Relaxed structures from a DFT study of these cases:
- tricarbonyl(trimethylenemethane)ruthenium adsorbed on a full inhibitor layer of benzaldehyde (bound by benzaldehyde → benzaldehyde*; 2.2 per nm²) on bare TiN(100)
- the reaction [C7H6O]* + Ru(tmm)(CO)3 → [C7H6O]Ru(tmm)(CO)2* + CO (Ru(tmm)(CO)3 = tricarbonyl(trimethylenemethane)ruthenium) at a full inhibitor layer of benzaldehyde (bound by benzaldehyde → benzaldehyde*; 2.2 per nm²) on bare TiN(100)
- tricarbonyl(trimethylenemethane)ruthenium adsorbed on a full inhibitor layer of benzaldehyde (bound by benzaldehyde → benzaldehyde*; 2.2 per nm²), less one molecule per cell, on bare TiN(100)
- the reaction Ru(tmm)(CO)3 → Ru(tmm)(CO)2* + CO* (Ru(tmm)(CO)3 = tricarbonyl(trimethylenemethane)ruthenium) at a full inhibitor layer of benzaldehyde (bound by benzaldehyde → benzaldehyde*; 2.2 per nm²), less one molecule per cell, on bare TiN(100)
- the reaction [C7H6O]* + Ru(tmm)(CO)3 → [C7H6O]Ru(tmm)(CO)2* + CO (Ru(tmm)(CO)3 = tricarbonyl(trimethylenemethane)ruthenium) at a full inhibitor layer of benzaldehyde (bound by benzaldehyde → benzaldehyde*; 2.2 per nm²), less one molecule per cell, on bare TiN(100)

They can include metastable forms and reference structures, such as a clean host or a free molecule. Learned potentials proposed many of the starting structures, and made any amorphous part.

A slab (C28H24N80O6RuTi80), relaxed in r2SCAN+rVV10 with the first 80 atoms held:
219
Lattice="13.3585 0 0 0 13.3585 0 0 0 27.5" pbc="T T F"
N 0 0 6
N 6.679 0 6
Ti 4.676 0.668 6
Ti 11.355 0.668 6
N 2.672 1.336 6
N 9.351 1.336 6
Ti 0.668 2.004 6
Ti 7.347 2.004 6
N 5.343 2.672 6
N 12.023 2.672 6
Ti 3.34 3.34 6
Ti 10.019 3.34 6
N 1.336 4.008 6
N 8.015 4.008 6
Ti 6.011 4.676 6
Ti 12.691 4.676 6
N 4.008 5.343 6
N 10.687 5.343 6
Ti 2.004 6.011 6
Ti 8.683 6.011 6
N 0 6.679 6
N 6.679 6.679 6
Ti 4.676 7.347 6
Ti 11.355 7.347 6
N 2.672 8.015 6
N 9.351 8.015 6
Ti 0.668 8.683 6
Ti 7.347 8.683 6
N 5.343 9.351 6
N 12.023 9.351 6
Ti 3.34 10.019 6
Ti 10.019 10.019 6
N 1.336 10.687 6
N 8.015 10.687 6
Ti 6.011 11.355 6
Ti 12.691 11.355 6
N 4.008 12.023 6
N 10.687 12.023 6
Ti 2.004 12.691 6
Ti 8.683 12.691 6
Ti 0 0 8.112
Ti 6.679 0 8.112
N 4.676 0.668 8.112
N 11.355 0.668 8.112
Ti 2.672 1.336 8.112
Ti 9.351 1.336 8.112
N 0.668 2.004 8.112
N 7.347 2.004 8.112
Ti 5.343 2.672 8.112
Ti 12.023 2.672 8.112
N 3.34 3.34 8.112
N 10.019 3.34 8.112
Ti 1.336 4.008 8.112
Ti 8.015 4.008 8.112
N 6.011 4.676 8.112
N 12.691 4.676 8.112
Ti 4.008 5.343 8.112
Ti 10.687 5.343 8.112
N 2.004 6.011 8.112
N 8.683 6.011 8.112
Ti 0 6.679 8.112
Ti 6.679 6.679 8.112
N 4.676 7.347 8.112
N 11.355 7.347 8.112
Ti 2.672 8.015 8.112
Ti 9.351 8.015 8.112
N 0.668 8.683 8.112
N 7.347 8.683 8.112
Ti 5.343 9.351 8.112
Ti 12.023 9.351 8.112
N 3.34 10.019 8.112
N 10.019 10.019 8.112
Ti 1.336 10.687 8.112
Ti 8.015 10.687 8.112
N 6.011 11.355 8.112
N 12.691 11.355 8.112
Ti 4.008 12.023 8.112
Ti 10.687 12.023 8.112
N 2.004 12.691 8.112
N 8.683 12.691 8.112
N 0.004 0.002 10.217
Ti 4.668 0.654 10.244
N 9.361 1.34 10.243
Ti 0.674 2.008 10.233
Ti 7.358 2.005 10.193
N 5.337 2.669 10.243
Ti 3.321 3.351 10.221
Ti 10.019 3.352 10.222
N 8.014 4.01 10.245
Ti 6.011 4.679 10.228
Ti 12.685 4.675 10.235
N 4.009 5.343 10.243
Ti 2.001 5.98 10.227
Ti 8.7 5.993 10.208
N 6.681 6.681 10.24
Ti 4.662 7.348 10.225
Ti 11.346 7.319 10.228
N 9.35 8.019 10.242
Ti 0.657 8.68 10.239
Ti 7.335 8.692 10.23
N 5.343 9.355 10.245
Ti 3.365 10.044 10.229
Ti 10.048 10.04 10.22
N 8.016 10.69 10.242
Ti 5.996 11.368 10.229
Ti 12.681 11.373 10.246
Ti 1.998 12.695 10.25
Ti 8.692 12.694 10.227
N 6.681 0.004 10.255
Ti 11.363 0.643 10.256
N 2.672 1.34 10.265
N 12.023 2.663 10.252
N 1.328 4.002 10.271
N 10.688 5.338 10.277
N 0 6.675 10.252
N 2.665 8.015 10.252
N 12.023 9.343 10.252
N 1.336 10.685 10.25
N 4.005 12.029 10.273
N 10.688 12.025 10.267
N 7.346 2.008 12.232
Ti 6.668 6.697 12.227
Ti 2.67 8.001 12.246
Ti 9.354 8.014 12.228
Ti 1.357 10.668 12.241
Ti 8.024 10.682 12.232
Ti 6.689 0.031 12.308
Ti 9.349 1.345 12.298
Ti 2.647 1.365 12.308
N 0.655 1.991 12.284
Ti 5.358 2.675 12.253
Ti 12.055 2.667 12.267
N 3.368 3.337 12.27
N 10.027 3.319 12.254
Ti 7.98 3.989 12.341
N 6.02 4.692 12.349
Ti 4.024 5.347 12.312
N 8.668 6.052 12.267
Ti 13.345 6.668 12.252
Ti 5.34 9.341 12.287
Ti 12.02 9.353 12.287
N 3.333 10.003 12.316
N 10.013 10.004 12.31
N 12.696 11.321 12.345
N 6.04 11.367 12.339
N 2.015 12.69 12.342
N 8.676 12.686 12.315
Ti 13.346 13.336 12.323
N 4.676 0.687 12.378
N 11.338 0.683 12.378
N 12.679 4.671 12.362
N 1.993 6.012 12.36
N 4.668 7.35 12.359
N 11.338 7.325 12.364
N 0.671 8.674 12.398
N 7.357 8.688 12.378
Ti 10.682 12.041 12.444
Ti 1.344 3.998 12.46
Ti 10.647 5.316 12.529
Ti 4.023 12.064 12.473
O 10.112 4.99 14.363
O 3.954 11.842 14.38
O 10.542 11.933 14.391
O 3.947 5.013 14.503
C 13.35 13.083 14.496
H 11.903 3.312 14.631
C 8.83 4.658 14.585
H 5.871 10.282 14.608
H 12.316 10.181 14.716
C 9.043 2.139 14.793
C 8.293 3.379 14.789
C 3.029 4.323 14.833
H 8.165 5.499 14.812
H 12.974 5.455 14.807
C 6.987 0.806 14.881
C 8.395 0.918 14.877
H 10.119 2.185 14.917
H 9.014 0.035 14.959
C 6.247 2.01 15.035
C 6.864 3.24 14.992
C 5.284 9.456 15.003
C 9.81 11.07 15.041
Ru 1.538 3.338 15.126
H 6.274 4.139 15.137
H 6.925 8.076 15.056
C 11.639 9.422 15.106
C 3.346 10.966 15.12
H 6.506 13.212 15.093
H 5.182 1.954 15.241
C 12.623 2.888 15.333
H 13.147 7.914 15.316
C 5.886 8.239 15.324
C 2.367 1.651 15.364
C 3.945 9.717 15.404
C 10.3 9.798 15.398
H 8.801 11.365 15.356
C 12.109 8.175 15.502
H 2.368 11.224 15.536
C 0.254 5.076 15.597
O 13.344 12.784 15.591
H 12.366 1.915 15.736
O 2.888 0.695 15.763
C 5.178 7.253 15.996
C 11.27 7.27 16.145
C 3.234 8.689 16.071
C 9.464 8.866 16.052
C 13.198 3.85 16.231
H 0.748 5.827 16.205
H 5.648 6.31 16.241
H 8.448 9.158 16.295
H 11.635 6.297 16.438
C 3.841 7.484 16.353
C 9.942 7.624 16.409
H 2.208 8.872 16.374
H 3.284 6.705 16.861
H 9.293 6.918 16.915
C 0.683 3.367 17.259
H 0.515 2.378 17.666
H 1.216 4.07 17.886

A slab (C21H18N80O3Ti80, net moment 1.8 μB), relaxed in r2SCAN+rVV10 with the first 80 atoms held:
202
Lattice="13.3585 0 0 0 13.3585 0 0 0 25" pbc="T T F"
N 0 0 6
N 6.679 0 6
Ti 4.676 0.668 6
Ti 11.355 0.668 6
N 2.672 1.336 6
N 9.351 1.336 6
Ti 0.668 2.004 6
Ti 7.347 2.004 6
N 5.343 2.672 6
N 12.023 2.672 6
Ti 3.34 3.34 6
Ti 10.019 3.34 6
N 1.336 4.008 6
N 8.015 4.008 6
Ti 6.011 4.676 6
Ti 12.691 4.676 6
N 4.008 5.343 6
N 10.687 5.343 6
Ti 2.004 6.011 6
Ti 8.683 6.011 6
N 0 6.679 6
N 6.679 6.679 6
Ti 4.676 7.347 6
Ti 11.355 7.347 6
N 2.672 8.015 6
N 9.351 8.015 6
Ti 0.668 8.683 6
Ti 7.347 8.683 6
N 5.343 9.351 6
N 12.023 9.351 6
Ti 3.34 10.019 6
Ti 10.019 10.019 6
N 1.336 10.687 6
N 8.015 10.687 6
Ti 6.011 11.355 6
Ti 12.691 11.355 6
N 4.008 12.023 6
N 10.687 12.023 6
Ti 2.004 12.691 6
Ti 8.683 12.691 6
Ti 0 0 8.112
Ti 6.679 0 8.112
N 4.676 0.668 8.112
N 11.355 0.668 8.112
Ti 2.672 1.336 8.112
Ti 9.351 1.336 8.112
N 0.668 2.004 8.112
N 7.347 2.004 8.112
Ti 5.343 2.672 8.112
Ti 12.023 2.672 8.112
N 3.34 3.34 8.112
N 10.019 3.34 8.112
Ti 1.336 4.008 8.112
Ti 8.015 4.008 8.112
N 6.011 4.676 8.112
N 12.691 4.676 8.112
Ti 4.008 5.343 8.112
Ti 10.687 5.343 8.112
N 2.004 6.011 8.112
N 8.683 6.011 8.112
Ti 0 6.679 8.112
Ti 6.679 6.679 8.112
N 4.676 7.347 8.112
N 11.355 7.347 8.112
Ti 2.672 8.015 8.112
Ti 9.351 8.015 8.112
N 0.668 8.683 8.112
N 7.347 8.683 8.112
Ti 5.343 9.351 8.112
Ti 12.023 9.351 8.112
N 3.34 10.019 8.112
N 10.019 10.019 8.112
Ti 1.336 10.687 8.112
Ti 8.015 10.687 8.112
N 6.011 11.355 8.112
N 12.691 11.355 8.112
Ti 4.008 12.023 8.112
Ti 10.687 12.023 8.112
N 2.004 12.691 8.112
N 8.683 12.691 8.112
Ti 11.335 0.646 10.229
Ti 4.682 0.652 10.24
N 2.676 1.336 10.241
N 9.352 1.338 10.239
Ti 0.672 2.008 10.221
Ti 7.354 2.003 10.202
N 5.343 2.669 10.246
N 12.018 2.665 10.237
Ti 3.343 3.337 10.231
Ti 10.009 3.351 10.212
N 1.327 4.009 10.243
N 8.012 4.009 10.244
Ti 6.019 4.675 10.229
Ti 12.663 4.688 10.232
N 4.006 5.345 10.24
Ti 1.993 6.005 10.23
Ti 8.703 5.995 10.212
N 6.683 6.68 10.24
N 13.354 6.679 10.25
Ti 11.35 7.329 10.232
Ti 4.667 7.358 10.217
N 2.665 8.019 10.248
N 9.351 8.019 10.245
Ti 0.658 8.682 10.238
Ti 7.339 8.689 10.23
N 12.024 9.344 10.25
N 5.346 9.356 10.242
Ti 3.364 10.035 10.227
Ti 10.049 10.039 10.226
N 1.338 10.686 10.245
N 8.015 10.689 10.243
Ti 5.991 11.368 10.235
Ti 12.673 11.355 10.224
Ti 2.028 12.685 10.22
Ti 8.691 12.691 10.232
N 0.004 13.357 10.243
N 6.686 0 10.257
N 10.684 5.34 10.279
N 4.011 12.026 10.274
N 10.687 12.023 10.268
Ti 13.356 0 12.229
Ti 2.67 1.338 12.236
N 7.344 2.007 12.245
Ti 12.03 2.666 12.22
N 10.027 3.311 12.242
Ti 1.341 4.007 12.237
Ti 4.008 5.348 12.235
Ti 6.666 6.691 12.228
Ti 9.358 8.009 12.235
Ti 1.356 10.683 12.232
Ti 8.022 10.683 12.229
Ti 6.688 0.031 12.321
Ti 9.345 1.337 12.294
Ti 5.35 2.684 12.265
Ti 7.985 3.991 12.329
N 8.667 6.045 12.284
Ti 13.337 6.676 12.254
N 4.664 7.346 12.337
Ti 2.666 8.002 12.252
Ti 5.341 9.336 12.286
Ti 12.035 9.35 12.292
N 3.339 10.01 12.305
N 10.015 10.005 12.311
N 12.715 11.357 12.344
N 1.993 12.698 12.348
N 8.685 12.68 12.32
N 4.674 0.679 12.377
N 11.362 0.677 12.383
N 0.67 2.003 12.388
N 3.337 3.344 12.396
N 6.005 4.694 12.378
N 12.679 4.665 12.4
N 1.997 6.008 12.394
N 11.336 7.327 12.36
N 0.676 8.684 12.38
N 7.357 8.685 12.377
N 6.036 11.363 12.354
Ti 10.7 12.038 12.446
Ti 10.658 5.3 12.533
Ti 4.03 12.049 12.463
O 10.138 4.907 14.375
O 3.914 11.888 14.429
O 10.586 11.861 14.408
C 8.855 4.578 14.592
H 5.842 10.267 14.742
H 12.53 10.276 14.659
C 9.084 2.065 14.791
C 8.323 3.301 14.8
H 8.183 5.419 14.802
C 7.036 0.716 14.876
C 8.445 0.838 14.87
H 10.162 2.12 14.903
H 9.066 13.312 14.937
C 6.899 3.148 15.035
H 0.19 8.031 14.985
H 6.824 8.01 15.045
C 5.205 9.412 14.952
C 11.924 9.428 14.967
C 3.256 10.927 15.014
C 6.293 1.916 15.064
C 9.969 10.921 15.067
H 6.567 13.117 15.09
H 6.311 4.043 15.207
C 5.755 8.15 15.18
C 12.5 8.183 15.221
C 3.823 9.652 15.219
H 5.229 1.847 15.275
C 10.565 9.667 15.314
H 2.224 11.118 15.336
H 8.953 11.118 15.434
C 4.959 7.083 15.586
C 3.031 8.549 15.627
H 5.398 6.109 15.768
C 11.754 7.147 15.765
C 3.586 7.294 15.789
H 1.983 8.716 15.85
H 12.194 6.173 15.931
C 9.822 8.598 15.874
H 2.957 6.471 16.112
C 10.406 7.367 16.086
H 8.789 8.772 16.158
H 9.823 6.557 16.506

A slab (C21H18N80O3Ti80, net moment 1.6 μB), relaxed in r2SCAN+rVV10 with the first 80 atoms held:
202
Lattice="13.3585 0 0 0 13.3585 0 0 0 25" pbc="T T F"
N 0 0 6
N 6.679 0 6
Ti 4.676 0.668 6
Ti 11.355 0.668 6
N 2.672 1.336 6
N 9.351 1.336 6
Ti 0.668 2.004 6
Ti 7.347 2.004 6
N 5.343 2.672 6
N 12.023 2.672 6
Ti 3.34 3.34 6
Ti 10.019 3.34 6
N 1.336 4.008 6
N 8.015 4.008 6
Ti 6.011 4.676 6
Ti 12.691 4.676 6
N 4.008 5.343 6
N 10.687 5.343 6
Ti 2.004 6.011 6
Ti 8.683 6.011 6
N 0 6.679 6
N 6.679 6.679 6
Ti 4.676 7.347 6
Ti 11.355 7.347 6
N 2.672 8.015 6
N 9.351 8.015 6
Ti 0.668 8.683 6
Ti 7.347 8.683 6
N 5.343 9.351 6
N 12.023 9.351 6
Ti 3.34 10.019 6
Ti 10.019 10.019 6
N 1.336 10.687 6
N 8.015 10.687 6
Ti 6.011 11.355 6
Ti 12.691 11.355 6
N 4.008 12.023 6
N 10.687 12.023 6
Ti 2.004 12.691 6
Ti 8.683 12.691 6
Ti 0 0 8.112
Ti 6.679 0 8.112
N 4.676 0.668 8.112
N 11.355 0.668 8.112
Ti 2.672 1.336 8.112
Ti 9.351 1.336 8.112
N 0.668 2.004 8.112
N 7.347 2.004 8.112
Ti 5.343 2.672 8.112
Ti 12.023 2.672 8.112
N 3.34 3.34 8.112
N 10.019 3.34 8.112
Ti 1.336 4.008 8.112
Ti 8.015 4.008 8.112
N 6.011 4.676 8.112
N 12.691 4.676 8.112
Ti 4.008 5.343 8.112
Ti 10.687 5.343 8.112
N 2.004 6.011 8.112
N 8.683 6.011 8.112
Ti 0 6.679 8.112
Ti 6.679 6.679 8.112
N 4.676 7.347 8.112
N 11.355 7.347 8.112
Ti 2.672 8.015 8.112
Ti 9.351 8.015 8.112
N 0.668 8.683 8.112
N 7.347 8.683 8.112
Ti 5.343 9.351 8.112
Ti 12.023 9.351 8.112
N 3.34 10.019 8.112
N 10.019 10.019 8.112
Ti 1.336 10.687 8.112
Ti 8.015 10.687 8.112
N 6.011 11.355 8.112
N 12.691 11.355 8.112
Ti 4.008 12.023 8.112
Ti 10.687 12.023 8.112
N 2.004 12.691 8.112
N 8.683 12.691 8.112
N 0.004 -0.001 10.246
Ti 11.34 0.645 10.226
Ti 4.681 0.652 10.242
N 2.676 1.335 10.243
N 9.352 1.339 10.242
Ti 0.668 1.994 10.228
Ti 7.349 2.002 10.203
N 5.342 2.669 10.247
N 12.018 2.665 10.235
Ti 3.345 3.337 10.232
Ti 10.008 3.353 10.214
N 1.328 4.005 10.242
N 8.012 4.008 10.246
Ti 6.02 4.673 10.23
Ti 12.665 4.689 10.226
N 4.007 5.344 10.241
Ti 1.997 6.01 10.227
Ti 8.704 5.993 10.21
N 6.68 6.679 10.24
N 13.354 6.68 10.248
Ti 11.346 7.32 10.226
Ti 4.658 7.358 10.218
N 2.667 8.02 10.247
N 9.352 8.018 10.239
Ti 0.675 8.68 10.238
Ti 7.341 8.686 10.226
N 12.026 9.347 10.247
N 5.346 9.356 10.244
Ti 3.358 10.033 10.224
Ti 10.034 10.042 10.214
N 1.335 10.686 10.249
N 8.011 10.689 10.242
Ti 5.994 11.369 10.236
Ti 12.676 11.374 10.231
Ti 2.021 12.683 10.225
Ti 8.694 12.691 10.238
N 6.686 0 10.258
N 10.684 5.339 10.279
N 4.012 12.026 10.271
N 10.686 12.022 10.272
Ti 2.668 1.336 12.241
N 7.345 2.006 12.246
Ti 12.03 2.677 12.214
N 10.029 3.317 12.249
Ti 1.342 4.007 12.232
Ti 4.01 5.347 12.238
Ti 6.665 6.688 12.224
Ti 13.34 6.676 12.246
Ti 9.356 8.008 12.22
Ti 12.035 9.362 12.234
Ti 1.353 10.681 12.248
Ti 8.018 10.681 12.228
Ti 6.69 0.027 12.325
N 11.354 0.685 12.339
Ti 9.341 1.34 12.298
Ti 5.351 2.684 12.266
Ti 7.99 3.993 12.332
N 8.668 6.045 12.282
N 4.669 7.345 12.323
Ti 2.664 7.994 12.277
Ti 5.342 9.336 12.28
N 3.347 10.007 12.27
N 10.016 9.997 12.34
N 12.711 11.342 12.346
N 1.997 12.696 12.336
N 8.685 12.676 12.34
Ti 0.003 13.353 12.272
N 4.672 0.676 12.38
N 0.667 2.011 12.379
N 3.335 3.343 12.4
N 6.007 4.694 12.378
N 12.68 4.669 12.394
N 1.995 6.004 12.383
N 11.344 7.34 12.388
N 0.662 8.681 12.397
N 7.355 8.682 12.385
N 6.034 11.359 12.362
Ti 10.658 5.303 12.538
Ti 10.678 12.03 12.462
Ti 4.021 12.052 12.468
H 12.424 0.536 14.447
O 10.153 4.95 14.387
O 3.873 11.847 14.417
O 10.789 11.934 14.392
C 8.879 4.592 14.61
C 9.114 2.064 14.791
C 8.357 3.307 14.8
H 8.195 5.418 14.834
C 3.082 10.885 14.828
C 7.058 0.723 14.879
C 8.469 0.839 14.877
H 10.19 2.116 14.916
H 5.653 10.177 14.92
C 6.931 3.156 15.034
C 4.979 9.328 14.988
H 2.013 11.101 14.954
H 9.076 13.303 14.963
C 13.121 0.064 15.137
H 1.189 1.656 15.069
C 6.32 1.927 15.064
C 3.577 9.589 15.058
H 6.589 13.127 15.103
H 6.348 4.055 15.207
C 5.469 8.046 15.23
C 2.709 8.473 15.215
H 1.636 8.642 15.243
H 5.255 1.863 15.274
H 6.544 7.891 15.263
C 4.606 6.973 15.439
C 3.22 7.199 15.398
C 11.55 11.524 15.361
C 0.921 0.716 15.541
H 2.536 6.369 15.538
H 4.994 5.982 15.638
C 12.723 12.206 15.757
H 11.242 10.627 15.905
C 1.714 0.193 16.559
C 0.172 11.708 16.808
H 2.622 0.698 16.861
C 1.319 12.368 17.195
H 13.236 10.79 17.306
H 1.928 11.962 17.994

A slab (C28H24N80O6RuTi80, net moment 0.1 μB), relaxed in r2SCAN+rVV10 with the first 80 atoms held:
219
Lattice="13.3585 0 0 0 13.3585 0 0 0 27.5" pbc="T T F"
N 0 0 6
N 6.679 0 6
Ti 4.676 0.668 6
Ti 11.355 0.668 6
N 2.672 1.336 6
N 9.351 1.336 6
Ti 0.668 2.004 6
Ti 7.347 2.004 6
N 5.343 2.672 6
N 12.023 2.672 6
Ti 3.34 3.34 6
Ti 10.019 3.34 6
N 1.336 4.008 6
N 8.015 4.008 6
Ti 6.011 4.676 6
Ti 12.691 4.676 6
N 4.008 5.343 6
N 10.687 5.343 6
Ti 2.004 6.011 6
Ti 8.683 6.011 6
N 0 6.679 6
N 6.679 6.679 6
Ti 4.676 7.347 6
Ti 11.355 7.347 6
N 2.672 8.015 6
N 9.351 8.015 6
Ti 0.668 8.683 6
Ti 7.347 8.683 6
N 5.343 9.351 6
N 12.023 9.351 6
Ti 3.34 10.019 6
Ti 10.019 10.019 6
N 1.336 10.687 6
N 8.015 10.687 6
Ti 6.011 11.355 6
Ti 12.691 11.355 6
N 4.008 12.023 6
N 10.687 12.023 6
Ti 2.004 12.691 6
Ti 8.683 12.691 6
Ti 0 0 8.112
Ti 6.679 0 8.112
N 4.676 0.668 8.112
N 11.355 0.668 8.112
Ti 2.672 1.336 8.112
Ti 9.351 1.336 8.112
N 0.668 2.004 8.112
N 7.347 2.004 8.112
Ti 5.343 2.672 8.112
Ti 12.023 2.672 8.112
N 3.34 3.34 8.112
N 10.019 3.34 8.112
Ti 1.336 4.008 8.112
Ti 8.015 4.008 8.112
N 6.011 4.676 8.112
N 12.691 4.676 8.112
Ti 4.008 5.343 8.112
Ti 10.687 5.343 8.112
N 2.004 6.011 8.112
N 8.683 6.011 8.112
Ti 0 6.679 8.112
Ti 6.679 6.679 8.112
N 4.676 7.347 8.112
N 11.355 7.347 8.112
Ti 2.672 8.015 8.112
Ti 9.351 8.015 8.112
N 0.668 8.683 8.112
N 7.347 8.683 8.112
Ti 5.343 9.351 8.112
Ti 12.023 9.351 8.112
N 3.34 10.019 8.112
N 10.019 10.019 8.112
Ti 1.336 10.687 8.112
Ti 8.015 10.687 8.112
N 6.011 11.355 8.112
N 12.691 11.355 8.112
Ti 4.008 12.023 8.112
Ti 10.687 12.023 8.112
N 2.004 12.691 8.112
N 8.683 12.691 8.112
Ti 4.683 0.65 10.235
Ti 11.337 0.652 10.232
N 2.675 1.336 10.239
N 9.351 1.34 10.242
Ti 0.66 2.008 10.216
Ti 7.351 2.005 10.2
N 5.343 2.668 10.243
N 12.019 2.668 10.248
Ti 3.347 3.336 10.226
Ti 10.02 3.343 10.229
N 1.33 4.007 10.238
N 8.017 4.009 10.237
Ti 6.023 4.673 10.224
N 4.005 5.345 10.24
Ti 1.983 6.008 10.224
Ti 8.699 6.005 10.216
N 6.68 6.68 10.234
Ti 4.667 7.358 10.217
N 2.667 8.02 10.244
N 9.354 8.019 10.239
Ti 0.658 8.668 10.237
Ti 7.348 8.685 10.231
N 12.024 9.344 10.245
N 5.347 9.355 10.241
Ti 3.362 10.039 10.226
Ti 10.038 10.032 10.229
N 1.335 10.684 10.243
N 8.014 10.691 10.238
Ti 5.99 11.367 10.232
Ti 12.668 11.363 10.218
Ti 2.033 12.684 10.219
Ti 8.699 12.693 10.233
N 0.005 13.357 10.239
N 6.687 -0.001 10.252
Ti 12.669 4.69 10.25
N 10.682 5.338 10.289
N 13.351 6.677 10.253
Ti 11.351 7.326 10.255
N 4.012 12.024 10.275
N 10.686 12.023 10.275
Ti 2.676 1.333 12.229
N 7.339 2.006 12.24
Ti 1.348 4.007 12.228
Ti 4.01 5.346 12.23
Ti 6.665 6.69 12.219
Ti 2.665 8.006 12.235
Ti 12.03 9.355 12.248
Ti 1.36 10.683 12.225
Ti 8.024 10.687 12.216
Ti 13.357 13.356 12.222
Ti 6.681 0.032 12.308
Ti 9.344 1.347 12.289
N 0.688 1.995 12.341
Ti 5.354 2.686 12.266
Ti 12.049 2.658 12.277
N 10.023 3.313 12.28
Ti 7.98 4.003 12.322
N 8.659 6.042 12.28
Ti 13.346 6.674 12.314
Ti 9.359 8.011 12.267
Ti 5.334 9.34 12.277
N 3.331 10.006 12.34
N 10.015 10.008 12.337
N 6.037 11.362 12.341
N 12.707 11.357 12.326
N 8.683 12.682 12.321
N 4.674 0.678 12.362
N 11.363 0.674 12.356
N 3.339 3.343 12.392
N 6.003 4.694 12.371
N 12.687 4.656 12.382
Ti 10.63 5.303 12.445
N 2.011 6.006 12.366
N 4.664 7.344 12.352
N 11.346 7.34 12.388
N 0.673 8.691 12.379
N 7.348 8.691 12.362
N 1.993 12.695 12.351
Ti 4.028 12.037 12.477
Ti 10.69 12.031 12.499
O 9.972 4.944 14.44
O 3.983 11.898 14.418
O 10.639 11.949 14.415
H 5.938 10.176 14.462
H 12.757 10.567 14.458
C 8.673 4.57 14.6
O 0.057 6.588 14.623
O 9.401 8.142 14.628
O 12.451 2.413 14.691
C 8.931 2.05 14.811
C 8.167 3.279 14.81
H 7.988 5.392 14.834
H 6.846 7.898 14.824
C 6.893 0.687 14.882
C 8.295 0.818 14.88
H 10.008 2.1 14.908
H 8.912 13.289 14.922
C 6.14 1.882 15.042
C 6.74 3.118 15.018
C 5.356 9.422 14.991
H 6.423 13.084 15.069
H 5.072 1.81 15.232
H 6.144 4.012 15.173
C 12.597 6.002 15.223
C 12.138 3.361 15.3
C 5.89 8.165 15.261
C 3.517 11.063 15.299
H 0.955 8.887 15.389
C 12.595 10.147 15.446
C 4.124 9.819 15.584
C 10.546 11.5 15.626
C 9.271 8.51 15.695
H 2.609 11.347 15.84
C 0.125 9.24 15.989
Ru 11.418 4.863 16.085
C 5.229 7.262 16.085
C 11.487 10.61 16.194
H 9.708 11.848 16.237
H 5.656 6.286 16.284
C 3.506 8.909 16.478
C 4.035 7.658 16.707
H 2.601 9.219 16.986
H 9.106 3.749 17.333
H 9.181 6.198 17.271
C 13.314 8.776 17.293
H 3.533 6.98 17.387
C 10.236 6.162 17.522
C 11.335 10.14 17.52
C 10.157 3.748 17.597
H 0.65 8.057 17.712
H 10.709 7.104 17.765
H 10.578 2.797 17.902
C 12.197 4.903 18.124
C 10.759 4.952 18.061
C 12.239 9.246 18.055
H 10.49 10.483 18.108
H 12.67 3.982 18.442
H 12.73 5.815 18.366
H 12.108 8.897 19.074
